A (100)-oriented surface of InAlCl4 (Pnma) (Cl-terminated, with AlCl2 and In beneath) was studied in r2SCAN+rVV10, where its E_CBM − E_SS (lowest unoccupied surface state) equals 0.16 eV and its tensile surface stress τ averaged over in-plane directions equals 0.1 N/m.